Computed values

| Crystal | Symmetry | Theory | Result |
|---|---|---|---|
| Ba₂Rh₂Ir₃B₄ | Fmmm | r²SCAN | stiffness matrix element C44 86.1 GPa; stiffness matrix element C55 78.5 GPa; stiffness matrix element C66 83.0 GPa |
| Ba₂ThS₆ | P4₂/nmc | r2SCAN+rVV10 | stiffness matrix element C11 106 GPa; stiffness matrix element C12 43.6 GPa; stiffness matrix element C13 24.6 GPa; stiffness matrix element C33 82.8 GPa; stiffness matrix element C44 1.5 GPa; stiffness matrix element C66 32.9 GPa |
| C₄H₉Br₂NO₂Pb₂ | P1̄ | r2SCAN+rVV10 | stiffness matrix element C11 25.5 GPa; stiffness matrix element C12 11.8 GPa; stiffness matrix element C13 12.3 GPa; stiffness matrix element C22 28.1 GPa; stiffness matrix element C23 14.0 GPa; stiffness matrix element C33 28.4 GPa |
| Y₄PdGa₃ | Pmm2 | r²SCAN | stiffness matrix element C44 43.8 GPa; stiffness matrix element C55 23.8 GPa; stiffness matrix element C66 61.7 GPa |
| NiPt₃Al₄ | R3 | r²SCAN | stiffness matrix element C11 312 GPa; stiffness matrix element C12 143 GPa; stiffness matrix element C13 135 GPa; stiffness matrix element C33 299 GPa; stiffness matrix element C44 83.1 GPa; stiffness matrix element C14 6.5 GPa |
| ZnVP₂O₇ | P1̄ | r2SCAN+U | stiffness matrix element C44 55.2 GPa; stiffness matrix element C55 43.5 GPa; stiffness matrix element C66 46.9 GPa; stiffness matrix element C14 -23.0 GPa; stiffness matrix element C15 33.9 GPa; stiffness matrix element C16 -1.3 GPa |
| FePd₄Au₃ | P4/mmm | r²SCAN | stiffness matrix element C11 210 GPa; stiffness matrix element C12 135 GPa; stiffness matrix element C13 162 GPa; stiffness matrix element C33 207 GPa; stiffness matrix element C44 77.2 GPa; stiffness matrix element C66 47.0 GPa |
| Ca₃Ir | Pnma | r²SCAN | stiffness matrix element C11 75.4 GPa; stiffness matrix element C12 32.2 GPa; stiffness matrix element C13 31.4 GPa; stiffness matrix element C22 60.8 GPa; stiffness matrix element C23 19.5 GPa; stiffness matrix element C33 44.2 GPa |
| RuGe₄P₄ | P1 | r²SCAN | stiffness matrix element C24 28.6 GPa; stiffness matrix element C25 -16.0 GPa; stiffness matrix element C26 -10.9 GPa; stiffness matrix element C34 -10.9 GPa; stiffness matrix element C35 15.4 GPa; stiffness matrix element C36 4.6 GPa |
| Ca₂CuAuAs₂ | P6̄m2 | r²SCAN | stiffness matrix element C11 160 GPa; stiffness matrix element C12 74.9 GPa; stiffness matrix element C13 27.6 GPa; stiffness matrix element C33 86.2 GPa; stiffness matrix element C44 29.7 GPa |
| Ba2GaSiP | P21/m | r2SCAN+rVV10 | stiffness matrix element C44 23.3 GPa; stiffness matrix element C55 12.9 GPa; stiffness matrix element C66 14.3 GPa; stiffness matrix element C15 -4.5 GPa; stiffness matrix element C25 -2.2 GPa; stiffness matrix element C35 5.6 GPa |
| ZrTaAl₄ | F4̄3m | r²SCAN | stiffness matrix element C11 287 GPa; stiffness matrix element C12 65.8 GPa; stiffness matrix element C44 93.5 GPa |
| Cu8Al2Si | C2/m | r²SCAN | stiffness matrix element C44 88.3 GPa; stiffness matrix element C55 26.6 GPa; stiffness matrix element C66 92.4 GPa; stiffness matrix element C15 -32.1 GPa; stiffness matrix element C25 15.0 GPa; stiffness matrix element C35 17.7 GPa |
| Na₂ZnSi₂O₆ | C2/c | r²SCAN | stiffness matrix element C46 11.2 GPa |
| La2ZnIn8 | P4/mmm | r²SCAN | stiffness matrix element C11 80.4 GPa; stiffness matrix element C12 34.7 GPa; stiffness matrix element C13 42.4 GPa; stiffness matrix element C33 84.0 GPa; stiffness matrix element C44 21.4 GPa; stiffness matrix element C66 27.5 GPa |
| antiperovskite La₃InN | Pm3̄m | r2SCAN+rVV10 | stiffness matrix element C11 139 GPa; stiffness matrix element C12 37.9 GPa; stiffness matrix element C44 44.3 GPa |
| Y₃InO | P1 | r2SCAN+rVV10 | stiffness matrix element C45 7.4 GPa; stiffness matrix element C46 -4.7 GPa; stiffness matrix element C56 5.0 GPa |
| BaRhP | Cmce | r²SCAN | stiffness matrix element C44 51.7 GPa; stiffness matrix element C55 13.2 GPa; stiffness matrix element C66 11.3 GPa |
| KHoBeF₆ | P2₁/m | r²SCAN | stiffness matrix element C46 -3.9 GPa |
| La₂Ir₄CuGe₃ | P4̄m2 | r²SCAN | stiffness matrix element C11 222 GPa; stiffness matrix element C12 129 GPa; stiffness matrix element C13 131 GPa; stiffness matrix element C33 225 GPa; stiffness matrix element C44 54.9 GPa; stiffness matrix element C66 58.2 GPa |
| VWB2 | Pmc21 | r²SCAN | stiffness matrix element C44 199 GPa; stiffness matrix element C55 288 GPa; stiffness matrix element C66 232 GPa |
| parkerite-type Rh₃Bi₂S₂ | - | r²SCAN | stiffness matrix element C44 30.7 GPa; stiffness matrix element C55 20.0 GPa; stiffness matrix element C66 32.2 GPa; stiffness matrix element C15 1.2 GPa; stiffness matrix element C25 -1.0 GPa; stiffness matrix element C35 -1.5 GPa |
| Ca₂Ir | I4/mcm | r²SCAN | stiffness matrix element C11 97.1 GPa; stiffness matrix element C12 41.9 GPa; stiffness matrix element C13 33.8 GPa; stiffness matrix element C33 92.4 GPa; stiffness matrix element C44 19.7 GPa; stiffness matrix element C66 41.7 GPa |
| La4NiPt2 | C2/m | r²SCAN | stiffness matrix element C46 -1.3 GPa |
| GaF3 | R-3c | r²SCAN | stiffness matrix element C11 94.1 GPa; stiffness matrix element C12 -20.4 GPa; stiffness matrix element C13 39.0 GPa; stiffness matrix element C33 148 GPa; stiffness matrix element C44 74.0 GPa; stiffness matrix element C14 -31.7 GPa |
| Sc2Mn2GeSiC | Cm | r²SCAN | stiffness matrix element C11 186 GPa; stiffness matrix element C12 62.9 GPa; stiffness matrix element C13 46.5 GPa; stiffness matrix element C22 162 GPa; stiffness matrix element C23 97.2 GPa; stiffness matrix element C33 189 GPa |
| Ir₃In₄ | R3̄m | r²SCAN | stiffness matrix element C11 246 GPa; stiffness matrix element C12 132 GPa; stiffness matrix element C13 108 GPa; stiffness matrix element C33 247 GPa; stiffness matrix element C44 51.9 GPa; stiffness matrix element C14 -5.6 GPa |
| Sr₂NiIrIn₄ | Amm2 | r²SCAN | stiffness matrix element C11 101 GPa; stiffness matrix element C12 62.5 GPa; stiffness matrix element C13 33.3 GPa; stiffness matrix element C22 106 GPa; stiffness matrix element C23 37.9 GPa; stiffness matrix element C33 62.7 GPa |
| Mg2PdBi2 | Ibam | r²SCAN | stiffness matrix element C11 84.8 GPa; stiffness matrix element C12 42.7 GPa; stiffness matrix element C13 41.7 GPa; stiffness matrix element C22 76.1 GPa; stiffness matrix element C23 29.8 GPa; stiffness matrix element C33 70.4 GPa |
| Ca3Pt6SiB2 | R-3m | r²SCAN | stiffness matrix element C11 263 GPa; stiffness matrix element C12 90.8 GPa; stiffness matrix element C13 92.4 GPa; stiffness matrix element C33 262 GPa; stiffness matrix element C44 50.5 GPa; stiffness matrix element C14 -0.5 GPa |
| (O2)PdF5 | P1 | r2SCAN+rVV10 | stiffness matrix element C24 5.1 GPa; stiffness matrix element C25 0.0 GPa; stiffness matrix element C26 0.0 GPa; stiffness matrix element C34 -0.8 GPa; stiffness matrix element C35 -0.6 GPa; stiffness matrix element C36 0.4 GPa |
| Zr₂FeCoIr₂Al₂ | P4̄m2 | r²SCAN | stiffness matrix element C11 337 GPa; stiffness matrix element C12 116 GPa; stiffness matrix element C13 137 GPa; stiffness matrix element C33 315 GPa; stiffness matrix element C44 113 GPa; stiffness matrix element C66 89.2 GPa |